First-principles data

the gas-phase reaction [Mg(OMe)2]2 → 2 Mg(OMe)2 by r²SCAN-D4//PBE0-D3(BJ) (remark: not checked against measurements) => ΔH<sub>diss</sub> at 298 K 279.6 kJ mol⁻¹
wurtzite-structure AlN containing 8.33 at.% zinc and 8.33 at.% zirconium relative to total cations, (0001) layer biaxially strained by -1%, one Al<sub>40</sub>Zn<sub>4</sub>Zr<sub>4</sub>N<sub>48</sub> quasirandom cell, no configurational averaging by r²SCAN+rVV10 => mean Born effective charge of Al, ⊥ c 2.58 e, mean Born effective charge of aluminum parallel to the c axis 2.73 e, mean Born effective charge of Zn, ⊥ c 1.78 e, mean Born effective charge of zinc parallel to the c axis 1.98 e, mean Born effective charge of Zr, ⊥ c 3.84 e, mean Born effective charge of zirconium parallel to the c axis 4.37 e